Simulation summary

- a free-standing (001) film of 6 cation layers cut from antipolar orthorhombic (Pbca) ZrO2, indexed on a 10.1 × 5.3 × 5.1 Å cell, at -1.5% biaxial strain, bare: one-shot HSE06 on r²SCAN+rVV10 orbitals and geometries (remark: this method missed its lab check; the k-mesh can miss a band edge) ionization energy from the bulk VBM averaged over both surfaces 7.92 eV
- clean Mo(110), surface Mo atom (bonded to 10 Mo, and to O of the adsorbate; level with the adsorbate-free surface's top heavy atom; one of 2 alike) beside intact adsorbed AlMe2(OiPr), coverage 0.89 per nm²: r²SCAN+rVV10 (remark: at best metastable, as a reacted form is lower) d_min(Mo–Mo) 2.67 Å, largest bond length d(Mo–Mo) 3.24 Å, Mo–O bond length to the adsorbate 2.22 Å
- cubic IrAl (Pm-3m, cubic), freestanding 0.78-nm-thick (111)-oriented thin film, 9 atomic layers, both faces Al-terminated, 300 K, current along [1-21]: RPBE on rescaled r²SCAN geometries (remark: not checked against measurements) width-normalized ballistic conductance 5.81 G₀/nm, ballistic conductance per unit cross-sectional area 0.572 ×10¹⁵ S/m², per-area ballistic conductance ratio (G/A)/(G/A)_bulk 1.75, (σ/τ)/(σ/τ)_bulk at equal constant τ 1.52
- rutile titanium dioxide (P4_2/mnm, tetragonal), V_Ti-V_O associate, charge -2, atom: O with 2 Ti at 1.82 Å, 2.0 Å from the defect: r2SCAN meta-GGA ground-state Bader charge of O -1.00 e, O Bader charge variation ΔQ with respect to the perfect lattice 0.17 e
- interstitial O near the Si4O5N2/Si(001) interface, 5.0 Å into the amorphous Si4O5N2 from interface 2, bonded to 1 N + 1 Si at charge 0, bonded to 2 Si at charge -2, Fermi level at the VBM of Si, against O2 molecules: HSE06 hybrid DFT (remark: one site in one model; not checked against measurements) formation energy for a defect charge of 0 -0.01 eV
- monoclinic IGZO (P2/m, monoclinic), N_O defect, with its cations ordered, on the O site with 3 In + 1 Zn neighbours at a mean 2.12 Å, net spin 1 μB at charge +4 and 2 μB at charge +3, in a metastable form at charge +3: HSE06 + one-dimensional multiphonon theory (remark: it has rearranged away from the named sites; one charge is never the lowest (negative U); an unsure charge correction; from an extrapolated curve; near or past the s-wave limit, so it only shows fast capture; such values missed their lab check badly, and real capture can be far faster) direct multiphonon electron capture cross-section at 300 K, charge state +4 1.4e-11 cm², direct multiphonon electron capture cross-section at 150 K, charge state +4 2.9e-11 cm², direct multiphonon electron capture cross-section at 450 K, charge state +4 9.1e-12 cm², electron capture coefficient C_n at 300 K by direct multiphonon capture, initial charge state +4 0.00033 cm³/s, activation energy of the electron capture cross-section near 300 K, charge state +4 -0.03 eV
- TiN(100) (clean surface), reaction MoCp2H2 → MoH2(C5H5)* + C5H5* (MoCp2H2 = bis(cyclopentadienyl)dihydridomolybdenum) at a full inhibitor layer of acetylacetone (enol) (bound by Hacac → C5H7O2* + ½ H2; 3.4 per nm²), less one molecule per cell,, 1.78 nm² cell: r²SCAN+rVV10 (remark: not checked against measurements; a structure isn't fully relaxed; from a constrained structure, not a true saddle; its electronic state is in doubt) transition-state energy referenced to the reactants at infinite separation 3.32 eV, barrier height measured from the adsorbed state 3.85 eV, E_TS(inhibited) − E_TS(uninhibited), each at its best site 5.39 eV
- elementary step C2H5* → C2H4* + H* at the Ni/Si-terminated (111) surface of NiSi: rev-vdW-DF2 (remark: this method missed its lab check) forward barrier E_a,fwd, referenced to the adsorbed reactant 1.52 eV
- bare Ru(10-10) following oxygen adsorption, 1.1 × 10¹⁴ cm⁻² O added, 0.92 nm² cell: r²SCAN+rVV10 (remark: from a provisional projection; its electronic state is in doubt; r2SCAN+rVV10's magnetism here may be an artefact) avg. ICOHP (Ru–Ru back bonds, intact), before modification, surface Ru binding 1 added O -1.61 eV, final-state average ICOHP of the unbroken back bonds to Ru of surface Ru atoms having 1 added O neighbours -1.45 eV
- gas-phase reaction [ZnCl(OEt)]2 → 2 ZnCl(OEt): CCSD(T)//PBE0-D3(BJ) (remark: not checked against measurements) dissociation enthalpy ΔH at 298 K 206.3 kJ mol⁻¹
- Ge(001)-(2×1) with no spectator adsorbates around the reaction site, reaction GeH2* → GeH* + H* (decomposition of an adsorbed fragment; the group's H moves to a surface Ge atom that is two bonds from its site) bridging the two atoms of one dimer (Ge and Ge), 2.56 nm² cell: transition-state theory on HSE06-D3(BJ)//r²SCAN+rVV10 (remark: r2SCAN+rVV10 missed its lab check on barriers) log10(k/s⁻¹) at 300 °C 3.8, log10(k/s⁻¹) at 400 °C 5.2, log10(k/s⁻¹) at 500 °C 6.2
- polar orthorhombic ZrO2 (space group Pca2_1) with 6.25% of the cations replaced by Ga and 6.25% by Nb, stress-free, one quasi-random Zr28Ga2Nb2O64 cell, uniform polarization reversal through the tetragonal structure: r²SCAN+rVV10 (remark: this method missed its lab check; real films switch at far lower fields) intrinsic coercive field for forward switching, from the steepest slope of the energy path 5.3 MV/cm, intrinsic coercive field from the maximum slope of the switching path, backward 6.0 MV/cm
- β-Si3N4(0001) with 6.0 NH2 and 6.0 NH per nm², Cl atom (in Cl3Hf; bonded to Hf) of the adsorbed product of the step N-H* + HfCl4 → N-HfCl3* + HCl, coverage 0.67 per nm²: HSE06 ΔSCF on r²SCAN+rVV10 geometries (remark: not checked against measurements; the product may have lower forms) Cl 2p3/2 XPS chemical shift referenced to the Cl atom bonded to Hf in the free HfCl4 molecule -4.04 eV
- the reaction Ir(cyclo[C(CH2)CHCHCHCH])(cod)* → Ir(cod)* + cyclo[C(CH2)CHCHCHCH]* on Ir(211), cod: 1,5-cyclooctadiene: harmonic transition-state theory on r²SCAN+rVV10//rev-vdW-DF2 (remark: the same calculation in rev-vdW-DF2 missed its lab check on barriers) base-10 logarithm of the forward reaction rate constant in s⁻¹ at 200 °C 9.0, base-10 logarithm of the forward reaction rate constant in s⁻¹ at 300 °C 9.8, base-10 logarithm of the forward reaction rate constant in s⁻¹ at 400 °C 10.3, 300 °C reverse rate constant per site at unit coverages, log10(k/s⁻¹) -1.0
- clean Cu(111), bis(ethylcyclopentadienyl)ruthenium adsorbed on a full inhibitor layer of CF3COOH (bound by CF3COOH → C2O2F3* + ½ H2; 6.1 per nm²), 1.48 nm² cell: r²SCAN+rVV10 (remark: the adsorbed precursor is ionized, so this holds only at about one per cell) shortest distance from the molecule's H to an inhibitor's F 2.27 Å, h(Ru) of the precursor above the uppermost heavy atom of the unperturbed layer 3.6 Å, Bader charge of the adsorbate 0.41 e
- wurtzite aluminum nitride (P6_3mc, hexagonal), N_Al defect, charge -2, spin 1, about Cs symmetry, nucleus: Al with 4 N at 1.86 to 1.92 Å, 2.89 Å from the atom with the most spin: DD-PBE0 on HSE06 geometries (remark: the isotropic part lacks core polarization) ²⁷Al isotropic hyperfine coupling constant 33.7 MHz, ²⁷Al anisotropic hyperfine constant b (A∥ = a + 2b) 3.56 MHz
- alpha-quartz SiO2 (P3221), As on O's site: G0W0@r²SCAN + r²SCAN relaxation energies (remark: an unsure finite-size correction; the carriers may be the host's own; a charge may not be stable; the host's gap may be too narrow; not converged with the cell's size; not checked against measurements) (+4/+3) defect level above the top of the valence band 0.77 eV
- gas-phase dissociative ionization e⁻ + InMe2(CH2SiMe3) → InMe2⁺ + CH2SiMe3 + 2 e⁻: B2GP-PLYP-D3(BJ)//ωB97X-D3(BJ) (remark: not checked against measurements) thermodynamic threshold energy at 0 K 8.57 eV
- gas-phase dissociative ionization e⁻ + Si(CH2tBu)(OMe)3 → Si(CH2tBu)(OMe)2⁺ + OCH3 + 2 e⁻: B2GP-PLYP-D3(BJ)//ωB97X-D3(BJ) (remark: not checked against measurements) thermodynamic threshold energy at 0 K 10.81 eV
- transition structure for gas-phase silyl-group transfer between Hf(CH3O)4 and SiH4 to form Hf(CH3O)3(SiH3) and CH3OH, singlet path: ωB97X-D3(BJ) forming H–O bond length 1.16 Å, forming-bond H-O Mayer BO 0.49
- gaseous TiF(OH)2, name: fluorodihydroxotitanium: ωB97M-V//ωB97X-D3(BJ) Ti 3d AO contribution to the ionized MO (vertical ionization) 76 %, Ti 4s AO contribution to the ionized MO (vertical ionization) 16 %, fraction of the orbital vacated by vertical ionization not spanned by the occupied free-atom shells 6 %, r.m.s. radius of the orbital that loses an electron on vertical ionisation 1.2 Å
- baddeleyite-type hafnium oxide, P_i defect: G0W0@r²SCAN + r²SCAN relaxation energies (remark: a lower state may be missing; the host's gap may be too narrow; not converged with the cell's size; not checked against measurements) (-1/-3) defect level above the top of the valence band 4.66 eV
- N-doped SiGe (F-43m, 7.3×10²⁰ cm⁻³, 3.12% of Ge sites substituted), ordered alloy, periodic array of neutral dopants, at the undoped r2SCAN lattice, site symmetry 3m, no spin-orbit coupling: TASK on r²SCAN geometries (remark: not checked against measurements; one dopant per cell can't show mixed charge states) number of free carriers per dopant atom in the host bands 0.00
- S at the coincidence interface of Mo(110) with Al-terminated α-Al2O3(0001), one solute atom per 0.77 nm², matched at 11:4 surface cells, rotated by 7.1°, Al2O3 strained by 2.4% and -3.9%: r2SCAN meta-GGA (remark: this method missed its lab check; an idealized interface, with no sites tried inside the Al2O3; the cell's two interfaces act on each other across the thin layer) effect of solute on work of separation, per solute atom, Rice-Wang (positive = cohesion-enhancing, negative = embrittling), Mo-side fracture surface carrying the solute -1.96 eV, segregation-induced change in ideal work of fracture per unit area, solute ending up on the Mo fracture surface -0.41 J/m2